Calculated properties

Task: estimate the PBE0-D3(BJ)//ωB97X-D3(BJ) result for MoCl5 + HI → MoCl4I + HCl (gas-phase protonolysis) (remark: the same calculation in ωB97M-V missed its lab check on transition metals' reaction enthalpies).
Answer: reaction enthalpy at 298 K -14.8 kJ/mol

Q: What does r2SCAN+rVV10 give for wurtzite-structure AlN with 33.3% of its cation sites occupied by Lu (film orientation (0001), 0% biaxial strain, Al32Lu16N48 simulation cell, one quasi-random structure)?
A: The mean Born effective charge of Al (perpendicular to c) is 2.63 e, the mean Born effective charge of Al (along c) is 2.75 e, the mean Born effective charge of Lu (perpendicular to c) is 2.85 e, the mean Born effective charge of Lu (along c) is 3.14 e, the mean Born effective charge of N (perpendicular to c) is -2.70 e and the mean Born effective charge of N (along c) is -2.88 e.